When an O atom (in a molecule with no bond to the surface; bonded to C and Si; one of 3 alike) of intact adsorbed (3-aminopropyl)triethoxysilane on α-cristobalite SiO2(101) with 2.4 OSiMe3 and 2.4 OH per nm² (coverage 0.61 per nm²) is calculated with r²SCAN on r²SCAN+rVV10 geometries (remark: one of several forms of this termination), the Bader effective charge of oxygen in the ground state is -1.39 e, the Bader charge on core-ionised O, counting the hole's positive charge is -0.78 e, the adsorbate Bader electron gain in the core-hole state (overstates charge transfer) is 0.06 and the spread of the O 1s initial-state shifts across like atoms (highest minus lowest) is 0.09 eV. We ran dielectric-dependent r²SCAN hybrid on r²SCAN geometries on Al_Si at the C core of the vacancy-type Frank partial in SiC (carborundum) (space group P63mc, no. 186) (4H polytype, b = 1/4[0001], u = ⟨11-20⟩, stacking-fault plane (0001), lowest-energy core model found, linear defect density 1 per 12.3 Å) (remark: the same calculation in r2SCAN missed its lab check in Si) and found that its E_b to the dislocation (q = -1, E_b > 0 attractive) is 0.84 eV.